{"compound": "Ta4BeB7", "space_group": "P-6m2", "system": "pair: B Be", "method": "a learned potential", "cost of the cheapest exchange of two atoms by a learned potential [eV]": -0.01, "height of the lowest other order in a small cell by a learned potential [meV per atom]": -1}